Simulation summary

Calculations on Ni1 Tc9 [Amm2] with r2SCAN yield a phonon-limited resistivity at 300 K of 53.5 μΩ cm.
With harmonic phonons (r2SCAN+U+rVV10, with PBEsol+U's Born charges), we obtain for Cu1 Mg3 O4 [I4/mmm] a lowest optical phonon at Γ (negative if imaginary) by r2SCAN+U of 193 cm⁻¹, a highest phonon at Γ without the LO shift by r2SCAN+U of 546 cm⁻¹, a lowest phonon among the waves that double the cell (negative if imaginary) by r2SCAN+U of -505 cm⁻¹, a most imaginary phonon (negative, or 0 if there is none) by r2SCAN+U of -505 cm⁻¹ and a top of the phonon spectrum by r2SCAN+U of 637 cm⁻¹.
With r2SCAN+rVV10, we obtain for Al2 N4 O1 Si1 W1 [P3m1] a density of 6.04 g/cm³, an energy above competing phases of 96 meV/atom and a cohesive energy of 6.31 eV/atom.
With r2SCAN+DMFT at 600 K with no U on the anions, paramagnetic, from the conductivity under 0.5 eV, we obtain for Li1 N3 Ta2 [P63/mcm] (double counting: following, bands: r2scan, kelvin: 600, wavelength: 633) a plasma energy of the conductivity under 0.5 eV by DMFT of 2.39 eV.
With PBEsol, we obtain for B2 Nb3 Ti2 [Pmmn] a logarithmic mean energy of the phonons that couple of 17.8 meV, a London penetration depth without defects of 54 nm, a coherence length without defects of 43 nm, a spread of the superconducting gap over the Fermi surface of 63 % and a product of λ and the phonons' mean square energy of 425 meV².
Calculations on O5 Si2 Zn1 [Pnnm] with PBE0 yield a band gap by PBE0 of 5.30 eV.
With r2SCAN, we obtain for Ba4 Nb2 O9 [P321] a density of 5.64 g/cm³, an energy above competing phases of -29 meV/atom and a cohesive energy of 6.27 eV/atom.
Calculations on Rb2BaHf4Ge3O16 [Cm] with r2SCANh yield a net moment of 0.00 μB/atom.